Calculated properties

- Zn₂CdMgO₄ (P3m1, #156), neutral oxygen vacancy (next to 1 Mg and 3 Zn), cell size N_atoms = 32: DFT (PBEsol) mean outward displacement of first-shell atoms from the defect site -0.049 Å, largest displacement of a host atom 0.074 Å
- GaSc₂N₃(110) (I4/mmm, #139), t_film = 8.8 Å: DFT (PBE) (remark: doubtful: it includes the strain energy of another functional's geometry) surface formation energy 0.92 J/m^2
- Ga2InP2As (Imm2), (010) surface, 18.0 Å film: DFT-LDA ionization potential (IP) 5.11 eV
- NbSi₃C₄ (P3m1, #156), neutral carbon vacancy (site 2 of 4), 32-atom cell, μi = μi(pure element): r2SCAN meta-GGA formation energy 2.32 eV